First-principles data

## Mn6SiBC2 in #38
r²SCAN results
net magnetization: 1.45 μ_B/atom

## TiMn2Pt3Sb3 in #44
r2SCAN+rVV10 results
net magnetization: 1.00 μ_B/atom

## LuOCl (lutetium oxychloride) in #164
r2SCAN+rVV10 results
net magnetization: 0.00 μ_B/atom

## OsO2F in #14
r2SCAN+rVV10 results
net magnetization: 0.00 μ_B/atom

## Fe2IrPt in #123
PBE results
net magnetization: 0.00 μ_B/atom

## Ni4O5 in #12
r²SCAN results
net magnetization: 0.22 μ_B/atom

## TlAlSi2Te6 in P1
HSEsol results
net magnetization: 0.00 μ_B/atom

## Na12Zn4As3 in #160
PBE results
net magnetization: 0.00 μ_B/atom